{"compound": "monoclinic lutetium niobate(0 0 1) surface", "space_group": "#4", "system": "film thickness 10.7 Å", "method": "GGA-PBEsol", "remark": "doubtful: it includes the strain energy of another functional's geometry", "surface energy γ [J/m²]": 1.95}
{"compound": "monoclinic ordered ZnS0.5Se0.25Te0.25(0 1 0) surface", "space_group": "#8", "system": "film thickness 4.0 Å", "method": "PET-MAD-S 1.6+D3(BJ) (machine-learned potential)", "surface energy γ [J/m²]": 0.47}
{"compound": "rock-salt lutetium monosulfide(0 0 1) surface", "system": "film thickness 13.3 Å", "method": "PET-OMAD-S (machine-learned potential)", "surface energy γ [J/m²]": 0.30}
{"compound": "tetragonal niobium phosphide(1 1 0) surface", "space_group": "#109", "system": "film thickness 7.0 Å", "method": "PET-OMAD-S (machine-learned potential)", "surface energy γ [J/m²]": 2.39}
{"compound": "cubic lead telluride(1 1 0) surface", "space_group": "#225", "system": "film thickness 4.5 Å", "method": "GGA-PBE", "remark": "doubtful: it includes the strain energy of another functional's geometry", "surface energy γ [J/m²]": 0.16}
{"compound": "monoclinic RuIr6(1 0 0) surface", "space_group": "#12", "system": "film thickness 4.2 Å", "method": "GGA-PBE", "remark": "doubtful: it includes the strain energy of another functional's geometry", "surface energy γ [J/m²]": 3.20}
{"compound": "α-quartz-type beryllium fluoride(0001) surface", "system": "film thickness 8.8 Å", "method": "r²SCAN", "surface energy γ [J/m²]": 0.95}
{"compound": "FeSi-type PtAl(0 0 1) surface", "system": "film thickness 9.7 Å", "method": "r²SCAN", "remark": "doubtful: it includes the strain energy of another functional's geometry", "surface energy γ [J/m²]": 1.53}
{"compound": "gallium arsenide(1 1 0) surface", "system": "film thickness 8.0 Å", "method": "r²SCAN", "surface energy γ [J/m²]": 0.71, "experiment": "surface energy = 0.86 J/m² (zinc-blende, (110) face)"}
{"compound": "trigonal PtSeTe(11-20) surface", "space_group": "#156", "system": "film thickness 3.9 Å", "method": "GGA-PBE", "surface energy γ [J/m²]": 0.47}
{"compound": "cubic PdAl2(3 1 1) surface", "space_group": "#225", "system": "film thickness 5.3 Å", "method": "GGA-PBEsol", "surface energy γ [J/m²]": 1.71}
{"compound": "InAlBi2", "space_group": "Amm2", "system": "(010) surface, 12.1 Å film", "method": "PBE+D3(BJ)", "remark": "doubtful: it includes the strain energy of another functional's geometry", "surface energy γ [J/m²]": 0.55}
{"compound": "C54 TiGe2", "space_group": "Fddd", "system": "(001) surface, 8.7 Å film", "method": "MACE-MPA-0 (machine-learned potential)", "surface energy γ [J/m²]": 1.41}
{"compound": "trigonal FeNiCu(11-20) surface", "space_group": "#156", "system": "film thickness 6.2 Å", "method": "GGA-PBEsol", "surface energy γ [J/m²]": 2.42}
{"compound": "orthorhombic Hf4CN(1 0 0) surface", "space_group": "#65", "system": "film thickness 3.8 Å", "method": "GGA-PBEsol", "surface energy γ [J/m²]": 2.57}
{"compound": "WMo2", "space_group": "Fmmm", "system": "(001) surface, 20.0 Å film", "method": "DFT-LDA", "remark": "doubtful: it includes the strain energy of another functional's geometry", "surface energy γ [J/m²]": 3.33}